Simulation summary

bare p(2×2) buckled-dimer (100) surface of germanium modified by adding 12.5 fluorine atoms per square nanometer, recoil ejection of F from the surface, F recoil perpendicular to and away from the surface, outermost site, 1 F–Ge surface bond, cell area 1.28 nm², 0 K / r2SCAN molecular dynamics (remark: this method missed its lab check on differences between elements' cohesive energies) / recoil energy threshold: 5.30 eV / ratio of the threshold recoil energy T_th to the fixed-atom removal energy E_rem: 1.08
amorphous HfO2 with 6.7 OH per nm², then modified (OH replaced by F: 3.3 per nm²), recoil ejection of HfF2 from the surface, kick along the outward normal to the group HfF2 as a whole with ligands that it shared with its neighbours, which has 4 Hf-O and 1 F-Hf bonds to the surface and whose Hf lies 1.91 Å below the highest atom, 1.19 nm² cell at 0 K / r2SCAN molecular dynamics (remark: not checked against measurements; may be off, as the trajectory didn't conserve energy well; a learned potential made the glass; the threshold for a recoil of one of its atoms alone could be quite different) / recoil ejection threshold for Hf leaving as HfF₂(OH)₂: 13.5 eV
initially bare cubic TaN(100), then modified (N replaced by 3 F: 2.6 per nm²), recoil ejection of F from the surface, F recoil perpendicular to and away from the surface, outermost site, 1 F–Ta surface bond, cell area 0.77 nm², 0 K / r2SCAN molecular dynamics (remark: not checked against measurements; the fragment may still share charge with the slab where its flight was stopped; r2SCAN probably overstates the slab's magnetism) / recoil energy threshold: 6.28 eV / ratio of the threshold recoil energy T_th to the fixed-atom removal energy E_rem: 1.03
fluorinated wurtzite ZnO(0001), with 5.6 bridging F per nm², recoil ejection of O from the surface, O bonded to 4 Zn atoms of the slab and 1.69 Å lower than the highest atom, initial velocity along the outward normal, 1.08 nm² supercell, T = 0 K / r2SCAN molecular dynamics (remark: not checked against measurements) / recoil energy threshold: 8.73 eV / ratio of the threshold recoil energy T_th to the fixed-atom removal energy E_rem: 1.25